DFT results

- VCr2GaO6 (space group R3): HSE06 (remark: not the ground state) computed band gap E<sub>g</sub> 3.16 eV